Calculated properties

[r2SCAN] LaScMg2Ag4 [R-3m]: absorption cross section per particle volume (C_abs/V) for a small sphere immersed in water, 400 to 700 nm = 31 μm²/μm³, absorption cross section per particle volume (C_abs/V) for a small sphere immersed in water, 700 to 1350 nm = 6.9 μm²/μm³
[r2SCAN] Ag1 Hf4 N2 [#63]: absorption cross section per particle volume (C_abs/V) for a small sphere immersed in water, 400 to 700 nm = 17 μm²/μm³, absorption cross section per particle volume (C_abs/V) for a small sphere immersed in water, 700 to 1350 nm = 5.5 μm²/μm³
[r2SCAN] Pd1 Pt1 Sc2 [#225]: absorption cross section per particle volume (C_abs/V) for a small sphere immersed in water, 400 to 700 nm = 31 μm²/μm³, absorption cross section per particle volume (C_abs/V) for a small sphere immersed in water, 700 to 1350 nm = 6.3 μm²/μm³
[r2SCAN] SrScAl4 [F-43m]: absorption cross section per particle volume (C_abs/V) for a small sphere immersed in water, 400 to 700 nm = 12 μm²/μm³, absorption cross section per particle volume (C_abs/V) for a small sphere immersed in water, 700 to 1350 nm = 5.6 μm²/μm³
[r2SCAN] Cu5 La2 Rh5 [#47]: absorption cross section per particle volume (C_abs/V) for a small sphere immersed in water, 400 to 700 nm = 16 μm²/μm³, absorption cross section per particle volume (C_abs/V) for a small sphere immersed in water, 700 to 1350 nm = 3.8 μm²/μm³
[r2SCAN] Zr2InN MAX phase: absorption cross section per particle volume (C_abs/V) for a small sphere immersed in water, 400 to 700 nm = 15 μm²/μm³, absorption cross section per particle volume (C_abs/V) for a small sphere immersed in water, 700 to 1350 nm = 4.8 μm²/μm³
[r2SCAN] Rh3Sn2 [P-3m1]: absorption cross section per particle volume (C_abs/V) for a small sphere immersed in water, 400 to 700 nm = 17 μm²/μm³, absorption cross section per particle volume (C_abs/V) for a small sphere immersed in water, 700 to 1350 nm = 5.7 μm²/μm³
[r2SCAN] Al4 Cu3 Ga1 Y2 [#115]: absorption cross section per particle volume (C_abs/V) for a small sphere immersed in water, 400 to 700 nm = 15 μm²/μm³, absorption cross section per particle volume (C_abs/V) for a small sphere immersed in water, 700 to 1350 nm = 7.4 μm²/μm³
[r2SCAN] Au4 K1 Sn2 [#120]: absorption cross section per particle volume (C_abs/V) for a small sphere immersed in water, 400 to 700 nm = 16 μm²/μm³, absorption cross section per particle volume (C_abs/V) for a small sphere immersed in water, 700 to 1350 nm = 8.2 μm²/μm³
[r2SCAN] Cu1 Hf3 O1 [#63]: absorption cross section per particle volume (C_abs/V) for a small sphere immersed in water, 400 to 700 nm = 16 μm²/μm³, absorption cross section per particle volume (C_abs/V) for a small sphere immersed in water, 700 to 1350 nm = 5.8 μm²/μm³
[r2SCAN] Ag3 Au1 Ba2 [#69]: absorption cross section per particle volume (C_abs/V) for a small sphere immersed in water, 400 to 700 nm = 32 μm²/μm³, absorption cross section per particle volume (C_abs/V) for a small sphere immersed in water, 700 to 1350 nm = 8.2 μm²/μm³
[r2SCAN] Hf4 Ir2 Rh1 [#166]: absorption cross section per particle volume (C_abs/V) for a small sphere immersed in water, 400 to 700 nm = 16 μm²/μm³, absorption cross section per particle volume (C_abs/V) for a small sphere immersed in water, 700 to 1350 nm = 6.5 μm²/μm³
[r2SCAN] Ga1 In3 Ir1 Sr1 [#51]: absorption cross section per particle volume (C_abs/V) for a small sphere immersed in water, 400 to 700 nm = 11 μm²/μm³, absorption cross section per particle volume (C_abs/V) for a small sphere immersed in water, 700 to 1350 nm = 4.5 μm²/μm³
[r2SCAN] Au1 C2 Cu1 Sc4 [#187]: absorption cross section per particle volume (C_abs/V) for a small sphere immersed in water, 400 to 700 nm = 12 μm²/μm³, absorption cross section per particle volume (C_abs/V) for a small sphere immersed in water, 700 to 1350 nm = 7.0 μm²/μm³
[r2SCAN] Al2 Fe1 Mg1 Rh4 [#123]: absorption cross section per particle volume (C_abs/V) for a small sphere immersed in water, 400 to 700 nm = 13 μm²/μm³, absorption cross section per particle volume (C_abs/V) for a small sphere immersed in water, 700 to 1350 nm = 4.9 μm²/μm³
[r2SCAN] Au1 Ba2 Ga4 Zn3 [#115]: absorption cross section per particle volume (C_abs/V) for a small sphere immersed in water, 400 to 700 nm = 19 μm²/μm³, absorption cross section per particle volume (C_abs/V) for a small sphere immersed in water, 700 to 1350 nm = 5.6 μm²/μm³
[r2SCAN] Ba1 Ge1 Ir2 P1 [#107]: absorption cross section per particle volume (C_abs/V) for a small sphere immersed in water, 400 to 700 nm = 16 μm²/μm³, absorption cross section per particle volume (C_abs/V) for a small sphere immersed in water, 700 to 1350 nm = 5.2 μm²/μm³
[r2SCAN] La2Rh3CuAl4 [P-4m2]: absorption cross section per particle volume (C_abs/V) for a small sphere immersed in water, 400 to 700 nm = 19 μm²/μm³, absorption cross section per particle volume (C_abs/V) for a small sphere immersed in water, 700 to 1350 nm = 5.4 μm²/μm³
[r2SCAN] As3 Sc8 Se1 Te4 [#166]: absorption cross section per particle volume (C_abs/V) for a small sphere immersed in water, 400 to 700 nm = 13 μm²/μm³, absorption cross section per particle volume (C_abs/V) for a small sphere immersed in water, 700 to 1350 nm = 12 μm²/μm³
[r²SCAN+rVV10] Ac2 La1 P4 Th1 [#10]: absorption cross section per particle volume (C_abs/V) for a small sphere immersed in water, 400 to 700 nm = 9.8 μm²/μm³, absorption cross section per particle volume (C_abs/V) for a small sphere immersed in water, 700 to 1350 nm = 7.1 μm²/μm³
[r2SCAN] Mg1 Nd1 Pt1 [#189]: absorption cross section per particle volume (C_abs/V) for a small sphere immersed in water, 400 to 700 nm = 23 μm²/μm³, absorption cross section per particle volume (C_abs/V) for a small sphere immersed in water, 700 to 1350 nm = 6.2 μm²/μm³
[r2SCAN] TiCoGa5 [P4/mmm]: absorption cross section per particle volume (C_abs/V) for a small sphere immersed in water, 400 to 700 nm = 11 μm²/μm³, absorption cross section per particle volume (C_abs/V) for a small sphere immersed in water, 700 to 1350 nm = 5.8 μm²/μm³
[r2SCAN] Al1 Ni1 Ru1 Y2 [#44]: absorption cross section per particle volume (C_abs/V) for a small sphere immersed in water, 400 to 700 nm = 14 μm²/μm³, absorption cross section per particle volume (C_abs/V) for a small sphere immersed in water, 700 to 1350 nm = 5.6 μm²/μm³
[r2SCAN] Mg5Pt6Zn [Cmmm]: absorption cross section per particle volume (C_abs/V) for a small sphere immersed in water, 400 to 700 nm = 19 μm²/μm³, absorption cross section per particle volume (C_abs/V) for a small sphere immersed in water, 700 to 1350 nm = 5.1 μm²/μm³
[r2SCAN] Au1 Ca1 P1 [#194]: absorption cross section per particle volume (C_abs/V) for a small sphere immersed in water, 400 to 700 nm = 12 μm²/μm³, absorption cross section per particle volume (C_abs/V) for a small sphere immersed in water, 700 to 1350 nm = 2.5 μm²/μm³
[r2SCAN] In1 Pd5 Zn2 [#55]: absorption cross section per particle volume (C_abs/V) for a small sphere immersed in water, 400 to 700 nm = 20 μm²/μm³, absorption cross section per particle volume (C_abs/V) for a small sphere immersed in water, 700 to 1350 nm = 3.4 μm²/μm³
[r2SCAN] Mg3Pd4 [R-3]: absorption cross section per particle volume (C_abs/V) for a small sphere immersed in water, 400 to 700 nm = 25 μm²/μm³, absorption cross section per particle volume (C_abs/V) for a small sphere immersed in water, 700 to 1350 nm = 4.8 μm²/μm³
[r2SCAN] Mn5 Ti1 V4 [#123]: absorption cross section per particle volume (C_abs/V) for a small sphere immersed in water, 400 to 700 nm = 10 μm²/μm³, absorption cross section per particle volume (C_abs/V) for a small sphere immersed in water, 700 to 1350 nm = 5.4 μm²/μm³
[r2SCAN] Ag6 Au1 Pd1 [#187]: absorption cross section per particle volume (C_abs/V) for a small sphere immersed in water, 400 to 700 nm = 34 μm²/μm³, absorption cross section per particle volume (C_abs/V) for a small sphere immersed in water, 700 to 1350 nm = 2.1 μm²/μm³
[r2SCAN] Ni2CuZn6 [P-3m1]: absorption cross section per particle volume (C_abs/V) for a small sphere immersed in water, 400 to 700 nm = 17 μm²/μm³, absorption cross section per particle volume (C_abs/V) for a small sphere immersed in water, 700 to 1350 nm = 5.0 μm²/μm³
[r2SCAN] La2Pt2Al [C2/c]: absorption cross section per particle volume (C_abs/V) for a small sphere immersed in water, 400 to 700 nm = 21 μm²/μm³, absorption cross section per particle volume (C_abs/V) for a small sphere immersed in water, 700 to 1350 nm = 4.6 μm²/μm³
[r2SCAN] Ca2Ni3ZnGe4 [P-4m2]: absorption cross section per particle volume (C_abs/V) for a small sphere immersed in water, 400 to 700 nm = 26 μm²/μm³, absorption cross section per particle volume (C_abs/V) for a small sphere immersed in water, 700 to 1350 nm = 5.8 μm²/μm³